First-principles data

DFT (PBEsol) predicts that YZrZn₂ (P4/mmm) has a volume per atom of 19.7 A^3/atom. r2SCAN+D3(BJ) predicts that InSbS3 (Cmc21) (-1.2% uniaxial strain along [010]) has a volume per atom of 23.5 A^3/atom. DFT (PBEsol) predicts that InGaAl₂Sb₄ (P-4m2) has a volume per atom of 30.4 A^3/atom. rMS-RPBEl predicts that MnCoTe (F-43m) (+1.5% uniaxial strain along [111]) has a volume per atom of 16.6 A^3/atom. r2SCAN meta-GGA gives Hf2NbC3 (P-3m1) a volume per atom of 12.0 A^3/atom. HSE06 hybrid DFT gives Sc₄Sb₃Se (Pm-3m) a volume per atom of 24.1 A^3/atom. HSEsol predicts that BaInSi₂Ge (Imm2) has a volume per atom of 23.6 A^3/atom. PET-OMat-S+D3(BJ) (machine-learned potential) gives ZnIn₂S₂Se₂ (P1) (under 8 GPa) a volume per atom of 21.6 A^3/atom.